Calculations on Al substituting for Ge (Al_Ge) (site 6 of 8) in triclinic SnGe₈Si₃ (P1) (substituted fraction x = 1/16) with GGA-PBEsol yield a substitution energy of 0.46 eV.